DFT results

| Formula | Space group | System | Method | Result |
|---|---|---|---|---|
| GaInN₂ | #156 | -3% biaxial strain in the (0001) plane | PET-MAD-S 1.6+D3(BJ) (machine-learned potential) | E_strained − E_unstrained 25.55 meV per atom; average in-plane stress (tensile positive) -10.75 GPa |
| GeSiC₂ | #115 | +1% biaxial strain in the (100) plane | PET-OMat-S+D3(BJ) (machine-learned potential) | E_strained − E_unstrained 3.300 meV per atom; average in-plane stress (tensile positive) 4.716 GPa |
| ZnSe | - | +1% uniaxial strain along [001] | Stillinger-Weber (force field) | E_strained − E_unstrained 0.428 meV per atom; uniaxial stress σ (positive in tension) 0.606 GPa |
| AlB2-type TiB₂ | #191 | +2% biaxial strain in the (0001) plane | PET-OMat-S (machine-learned potential) | E_strained − E_unstrained 13.90 meV per atom; average in-plane stress (tensile positive) 12.51 GPa |
| hcp Zn | #194 | +3.6% uniaxial strain along [11-20] | MACE-MPA-0 (machine-learned potential) | E_strained − E_unstrained 3.489 meV per atom; uniaxial stress σ (positive in tension) 1.480 GPa |
| InP | - | -1.5% biaxial strain in the (001) plane, other dimensions held | GGA-PBEsol | E_strained − E_unstrained 5.447 meV per atom; average in-plane stress (tensile positive) -2.365 GPa |
| 3C-SiC | F-43m | +1% biaxial strain in the (001) plane, other dimensions held | Tersoff (force field) | E_strained − E_unstrained 3.343 meV per atom; average in-plane stress (tensile positive) 5.067 GPa |
| Al₂AsSb | #115 | -1.2% uniaxial strain along [001] | GGA-PBEsol | E_strained − E_unstrained 0.717 meV per atom; uniaxial stress σ (positive in tension) -0.709 GPa |
| rutile GeO2 | P42/mnm | -2.4% biaxial strain in the (001) plane | SCAN | E_strained − E_unstrained 16.42 meV per atom; average in-plane stress (tensile positive) -11.50 GPa |
| graphite (C) | #194 | +3% shear strain between [1-100] and [11-20] | LDA | E_strained − E_unstrained 9.870 meV per atom; shear component of the stress tensor 12.78 GPa |
| marcasite-type RuAs2 | Pnnm | -1.5% biaxial strain in the (100) plane | GGA-PBEsol | E_strained − E_unstrained 7.638 meV per atom; average in-plane stress (tensile positive) -4.925 GPa |
| rock-salt SrO | Fm-3m | +0.5% biaxial strain in the (111) plane | PET-MAD-S 1.6+D3(BJ) (machine-learned potential) | E_strained − E_unstrained 0.423 meV per atom; average in-plane stress (tensile positive) 0.850 GPa |
| AlAs | - | +4.5% uniaxial strain along [001] | GFN1-xTB (tight binding) | E_strained − E_unstrained 7.077 meV per atom; uniaxial stress σ (positive in tension) 2.489 GPa |
| GaScN₂ | #166 | +0.5% biaxial strain in the (0001) plane | GGA-PBE | E_strained − E_unstrained 0.786 meV per atom; average in-plane stress (tensile positive) 2.353 GPa |
| GaSb | - | -0.75% biaxial strain in the (110) plane | LAK | E_strained − E_unstrained 1.357 meV per atom; average in-plane stress (tensile positive) -1.036 GPa |
| AlB₃N₄ | #215 | +2.25% shear strain between [110] and [001] | GFN1-xTB (tight binding) | E_strained − E_unstrained 2.458 meV per atom; shear component of the stress tensor 4.836 GPa |
| half-Heusler NiScSb | - | +0.75% biaxial strain in the (001) plane | GGA-PBEsol | E_strained − E_unstrained 1.445 meV per atom; average in-plane stress (tensile positive) 1.769 GPa |
| AlN | - | -2.25% uniaxial strain along [11-20], other dimensions held | PET-OMAD-S (machine-learned potential) | E_strained − E_unstrained 6.381 meV per atom; uniaxial stress σ (positive in tension) -8.807 GPa |
| w-BN | - | +3% shear strain between [1-100] and [0001] | PET-OMAD-S (machine-learned potential) | E_strained − E_unstrained 5.096 meV per atom; shear component of the stress tensor 9.199 GPa |
| antifluorite Na₂S | #225 | -1% biaxial strain in the (001) plane | LDA | E_strained − E_unstrained 0.965 meV per atom; average in-plane stress (tensile positive) -0.719 GPa |
| cubic BAs | #216 | -2.25% uniaxial strain along [110] | optB88-vdW | E_strained − E_unstrained 6.735 meV per atom; uniaxial stress σ (positive in tension) -6.929 GPa |
| half-Heusler ZnLiAs | - | -3% biaxial strain in the (001) plane | LDA | E_strained − E_unstrained 13.05 meV per atom; average in-plane stress (tensile positive) -4.386 GPa |
| AlInN₂ | #166 | +3.38% shear strain between [1-100] and [0001] | PET-OMAD-S (machine-learned potential) | E_strained − E_unstrained 4.395 meV per atom; shear component of the stress tensor 3.964 GPa |
| GaScYN₃ | #156 | -2.25% biaxial strain in the (0001) plane, other dimensions held | PET-MAD-S 1.6 (machine-learned potential) | E_strained − E_unstrained 18.88 meV per atom; average in-plane stress (tensile positive) -12.10 GPa |
| wurtzite SiGe | P63mc | -1.6% biaxial strain in the (0001) plane | SevenNet-0 (machine-learned potential) | E_strained − E_unstrained 4.842 meV per atom; average in-plane stress (tensile positive) -2.242 GPa |
| AlSb | - | +1.5% biaxial strain in the (001) plane | PBE+SOC | E_strained − E_unstrained 3.217 meV per atom; average in-plane stress (tensile positive) 1.123 GPa |
| cristobalite-type BPO₄ | #82 | +0.5% biaxial strain in the (001) plane | PET-OMat-S (machine-learned potential) | E_strained − E_unstrained 0.154 meV per atom; average in-plane stress (tensile positive) 0.452 GPa |
| Al₂GaP₂Sb | #156 | +3% uniaxial strain along [0001] | GGA-PBEsol | E_strained − E_unstrained 7.991 meV per atom; uniaxial stress σ (positive in tension) 3.765 GPa |
| wurtzite ZnTe | P63mc | +1.6% uniaxial strain along [0001] | bond-order (force field) | E_strained − E_unstrained 1.509 meV per atom; uniaxial stress σ (positive in tension) 1.103 GPa |
| LiF | - | +0.5% biaxial strain in the (111) plane | SCAN | E_strained − E_unstrained -0.012 meV per atom; average in-plane stress (tensile positive) 0.935 GPa |
| cubic ZrN | - | +0.5% uniaxial strain along [110] | PET-OMAD-S (machine-learned potential) | E_strained − E_unstrained 0.257 meV per atom; uniaxial stress σ (positive in tension) 1.416 GPa |
| chalcopyrite-type NaPN₂ | - | +3% biaxial strain in the (001) plane | GGA-PBEsol | E_strained − E_unstrained 12.27 meV per atom; average in-plane stress (tensile positive) 6.031 GPa |